First-principles data

Within r2SCAN, DyTaO4 (P2/c) is found to have an E_f of -3.59 eV per atom.